DFT results

K2NiF4-type Ca₂SiO₄ [I4/mmm], Se substituting for Si, substituted fraction x = 1/5 by RS-DDH -> computed widest band gap in the vicinity of the Fermi level 5.864 eV, computed gap between the highest occupied and lowest unoccupied levels 5.864 eV
CaPd4Bi2 [P42/mnm], (100) surface, 8.0 Å film by r²SCAN -> density of electronic states g(E) within roughly 0.2 eV on either side of the Fermi level 0.475 states/eV per atom
Sn₂Si₅C [Pm] by GGA-PBEsol -> density of electronic states g(E) within roughly 0.4 eV on either side of the Fermi level 0.173 states/eV per atom
MoTi [Pmmn], neutral missing Ti atom (next to 8 Mo and 6 Ti), 32-atom supercell by r2SCAN+SOC -> density of electronic states g(E) within roughly 0.4 eV on either side of the Fermi level 1.023 states/eV per atom
Zn₄AgBa₂Ge₃ [P4̄m2], In substituting for Ag, substituted fraction x = 1/4 by GGA-PBEsol -> substitution energy E_sub -0.26 eV
Cu3Sn [P63/mmc], Hf substituting for Cu, 1 in 18 by r²SCAN -> cell parameter a 5.587 angstrom, length of lattice vector c 4.329 angstrom, average nearest-neighbor distance at the 12-coordinate dopant site 2.801 angstrom, relative variation of the volume per atom 4.059 %
(112̄0)-oriented Al₄CuAg₂Ir surface [P3m1], 10.5 Å thin film by HSE (remark: doubtful: it includes the strain energy of another functional's geometry) -> surface energy per unit area 1.33 J m-2
Hg₅BeTe₆ [Cm] by SevenNet-l3i5+D3(BJ) (machine-learned potential) -> ΔHf -0.13 eV per atom
Cu₃Ag₅ [I4mm] by MACE-MPA-0 (machine-learned potential) -> atomic volume 15.8 Å³ per atom
ReMoTaS₆ [Cm], free-standing 2D crystal, layer count 2 by HSE06+D3 -> electron affinity χ 4.36 eV
MgPbSe2 [R3m], (11-20) surface, 6.0 Å film by r²SCAN -> electron affinity χ 3.27 eV
(112̄0)-oriented ordered Cd₀.₂Hg₀.₂Zn₀.₆Te surface [R3m], 4.4 Å thin film by BEEF-vdW (remark: doubtful: it includes the strain energy of another functional's geometry) -> surface energy per unit area 0.17 J m-2
(110)-oriented In₃Ti₂ surface [P4/m], 9.5 Å thin film by GGA-PBEsol -> density of electronic states g(E) within roughly 0.2 eV on either side of the Fermi level 0.991 states/eV per atom
Ti₅Ba₂O₉ [P4/mmm], neutral H interstitial defect, 32 atoms per supercell, pure elements as reference by GGA-PBEsol -> defect formation enthalpy ΔHf -0.93 eV
Mg4RhPd2Ag [R-3m], neutral Rh vacancy, 32-atom cell, from the pure elements by TM -> defect formation enthalpy ΔHf 1.05 eV
IrNb [Pnma] by GGA-PBEsol -> density of electronic states g(E) within roughly 0.4 eV on either side of the Fermi level 0.728 states/eV per atom
orthorhombic CuSrO₂, Sn substituting for Cu, substituted fraction x = 1/8 by r2SCAN+rVV10 -> density of electronic states g(E) within roughly 0.4 eV on either side of the Fermi level 0.231 states/eV per atom
cubic perovskite MnTlCl₃ by EV93 -> computed widest band gap in the vicinity of the Fermi level 2.995 eV, computed gap between the highest occupied and lowest unoccupied levels 2.995 eV
ordered Rb₀.₅K₂.₅P [P3m1] by GGA-PBEsol (remark: without LO-TO splitting) -> highest phonon wavenumber at q = 0 (without LO–TO splitting) 168 cm^-1
Ti₄CO₅ [P1̄], neutral missing Ti atom (next to 2 C and 4 O), 30 atoms per supercell, pure elements as reference by SOGGA11 (remark: doubtful: it includes the strain energy of another functional's geometry) -> defect formation enthalpy ΔHf 3.93 eV
Sr6Se2Te3S [Cm] by GGA-PBEsol (remark: doubtful: it relaxed to a cell whose proportions differ from the given one's by over 8%) -> atomic volume 32.2 Å³ per atom
AuRh₂La₂ [Cmmm] by MACE-MPA-0 (machine-learned potential) -> K0 77 GPa
LaCrSe3 [Pnma], (010) surface, 3.9 Å film by r²SCAN (remark: doubtful: it includes the strain energy of another functional's geometry) -> surface energy per unit area 0.52 J m-2
ordered In₀.₆Ga₀.₄N [Imm2], Sb substituting for N (site 3 of 3), substituted fraction x = 1/15 by GGA-PBEsol -> computed gap between the highest occupied and lowest unoccupied levels 0.000 eV
ZnRh₃ [R3̄m], In substituting for Zn (site 2 of 2), substituted fraction x = 1/9 by r²SCAN -> substitution energy E_sub 0.00 eV
GaZr₄C₂ [Cmcm], Ta substituting for Zr (4-fold site), substituted fraction x = 1/24 by r²SCAN -> substitution energy E_sub 1.06 eV
HfPtS4 [C2/m], sheet, 1 layer by r2SCAN+D3(BJ) -> ΔHf -1.09 eV per atom
Ni4ZnO8 [R-3m] by PBEsol+DMFT (remark: not the ground state) -> highest long-lived on-site d-electron moment in the paramagnetic (PM) phase 1.798 μB, highest instantaneous on-site magnetic moment of the d electrons 1.859 μB
Sn₂Cu₅Ag [Pmm2], Sb substituting for Sn (site 2 of 2), 12.5% Sb-doped by BEEF-vdW -> density of electronic states g(E) within roughly 0.4 eV on either side of the Fermi level 0.261 states/eV per atom
AlZnAsSe [R3m] by GGA-PBEsol -> C13 37.81 GPa, C33 129.1 GPa, C44 30.13 GPa, Hill-averaged Poisson ratio 0.285, longitudinal sound velocity vl (polycrystalline) 5.016 km/s, transverse acoustic velocity vT in polycrystalline form 2.752 km/s
InMnLa₃S₇ [P6₃] by MACE-MPA-0 (machine-learned potential) (remark: not the ground state) -> G_VRH 23.53 GPa, polycrystalline Young's modulus (Hill) 60.46 GPa, C11 79.83 GPa, C12 23.95 GPa, C13 37.86 GPa, C33 62.95 GPa
(010)-oriented ordered Mg₀.₂Cd₀.₈Se surface [Cm], 6.4 Å thin film by r²SCAN -> ionization potential (IP) 5.97 eV